amorphous indium zinc oxide with an atomic In:Zn ratio of 1:5, O atom (bonded to 1 In and 3 Zn; 2.59 Å from the defect) at interstitial H (charge -1; as a hydroxyl; nearest metals Zn at 2.3 Å, Zn at 2.4 Å, Zn at 2.4 Å, Zn at 2.5 Å and In at 2.8 Å) by r2SCAN meta-GGA (remark: such values missed their lab check; a learned potential made the glass; it may ionize in a larger cell; metals trap two of the electrons, and in HSE06 such forms are almost never as stable as charge +1) => ¹⁷O NMR quadrupolar coupling parameter C_Q -1.86 MHz, quadrupole asymmetry parameter η 0.28
a-In–Ga–Zn–O with cation ratio In:Ga:Zn = 3:1:1, O atom (bonded to 2 In and 1 Zn at 2.09 to 2.12 Å), defect-free, melt-quenched sample 1 by r2SCAN meta-GGA (remark: such values missed their lab check; a learned potential made the glass) => ¹⁷O NMR quadrupolar coupling parameter C_Q -2.14 MHz, quadrupole asymmetry parameter η 0.74
a-InGaZnO4 model prepared by cooling at 3 K/ps, O atom (bonded to 1 In, 1 Ga and 1 Zn at 1.78 to 2.11 Å), defect-free, melt-quenched sample 8 by HSE06 on r2SCAN geometries (remark: such values missed their lab check; a learned potential made the glass) => ¹⁷O NMR quadrupolar coupling parameter C_Q -4.93 MHz
a-In–Ga–Zn–O with cation ratio In:Ga:Zn = 10:1:1, O atom (bonded to 4 In; 3.14 Å from the defect) at an O vacancy holding two H (charge +2; as one H on metal and a hydroxyl; the missing O was bonded to 4 In; nearest metals In at 2.1 Å, In at 2.2 Å, In at 2.3 Å, In at 2.3 Å and In at 3.4 Å) by HSE06 on r2SCAN geometries (remark: such values missed their lab check; a learned potential made the glass; the sign means little, as η is near 1) => ¹⁷O NMR quadrupolar coupling parameter C_Q -1.59 MHz
amorphous In-Ga-Zn oxide (In:Ga:Zn = 1:3:2), O atom (bonded to 3 Ga at 1.83 to 2.11 Å), defect-free, quenched sample 3 by r2SCAN with semicore states (remark: such values missed their lab check; a learned potential made the glass) => ¹⁷O NMR quadrupolar coupling parameter C_Q 3.75 MHz
amorphous In2O3, O atom (neighbours In at 2.16 Å (which has 5 O), In at 2.19 Å (5 O), In at 2.24 Å (5 O); 2.52 Å from the defect) at an O vacancy holding one H (charge -1; as H on metal; the missing O was bonded to 3 In; nearest metals In at 1.4 Å, In at 1.9 Å, In at 2.3 Å, In at 3.1 Å and In at 3.8 Å) by LAK on r2SCAN geometries (remark: such values missed their lab check; a learned potential made the glass; metals trap two of the electrons, and in HSE06 such forms are almost never as stable as charge +1) => ¹⁷O NMR quadrupolar coupling parameter C_Q 4.11 MHz, quadrupole asymmetry parameter η 0.57
amorphous indium zinc oxide with an atomic In:Zn ratio of 1:1, O atom (bonded to 2 In and 1 Zn; 2.98 Å from the defect) at interstitial H (charge +1; as a hydroxyl; nearest metals In at 2.5 Å, In at 2.7 Å, In at 2.7 Å, Zn at 2.8 Å and Zn at 2.9 Å) by LAK on r2SCAN geometries (remark: such values missed their lab check; a learned potential made the glass; includes a lasting rearrangement of the glass; the sign means little, as η is near 1) => ¹⁷O NMR quadrupolar coupling parameter C_Q 5.50 MHz
a-In–Ga–Zn–O with cation ratio In:Ga:Zn = 3:2:1, O atom (bonded to 2 In, 1 Ga and 1 Zn; 2.64 Å from the defect) at interstitial H (charge +1; as a hydroxyl; nearest metals In at 2.4 Å, In at 2.6 Å, Ga at 2.6 Å, Ga at 2.6 Å and Zn at 2.7 Å) by r2SCAN meta-GGA (remark: such values missed their lab check; a learned potential made the glass) => ¹⁷O NMR quadrupolar coupling parameter C_Q -3.14 MHz, quadrupole asymmetry parameter η 0.33
amorphous In-Ga-Zn oxide (In:Ga:Zn = 5:1:3), O atom (bonded to 2 In, 1 Ga and 1 Zn; 2.69 Å from the defect) at an O vacancy holding one H (charge -1; as H on metal; the missing O was bonded to 1 Ga and 2 Zn; nearest metals In at 1.6 Å, In at 1.8 Å, Zn at 1.9 Å, Zn at 3.5 Å and In at 3.6 Å) by r2SCAN meta-GGA (remark: such values missed their lab check; a learned potential made the glass; it may ionize in a larger cell; metals trap two of the electrons, and in HSE06 such forms are almost never as stable as charge +1) => ¹⁷O NMR quadrupolar coupling parameter C_Q -3.23 MHz, quadrupole asymmetry parameter η 0.56
a-In–Ga–Zn–O with cation ratio In:Ga:Zn = 2:1:1, O atom (bonded to 2 In and 1 Zn; to 3 In and 1 Ga without the defect; 1.69 Å from the defect) at an O vacancy holding two H (charge +2; as one H on metal and a hydroxyl; the missing O was bonded to 1 In, 1 Ga and 1 Zn; nearest metals Ga at 1.8 Å, Zn at 2.1 Å, In at 2.1 Å, Ga at 3.0 Å and Zn at 3.6 Å) by HSE06 on r2SCAN geometries (remark: such values missed their lab check; a learned potential made the glass; includes a lasting rearrangement of the glass) => ¹⁷O NMR quadrupolar coupling parameter C_Q 2.14 MHz
a-In–Ga–Zn–O with cation ratio In:Ga:Zn = 2:2:1, O atom (bonded to 2 In and 1 Ga at 1.83 to 2.24 Å), defect-free, melt-quenched sample 2 by r2SCAN with semicore states (remark: such values missed their lab check; a learned potential made the glass; the sign means little, as η is near 1) => ¹⁷O NMR quadrupolar coupling parameter C_Q 3.71 MHz
non-crystalline Ga2O3, O atom (bonded to 4 Ga; to 3 Ga without the defect; 2.70 Å from the defect) at an O vacancy (charge 0; the missing O was bonded to 3 Ga; nearest metals Ga at 1.2 Å, Ga at 1.9 Å, Ga at 2.5 Å, Ga at 3.3 Å and Ga at 3.4 Å) by LAK on r2SCAN geometries (remark: such values missed their lab check; a learned potential made the glass; includes a lasting rearrangement of the glass) => ¹⁷O NMR quadrupolar coupling parameter C_Q -2.92 MHz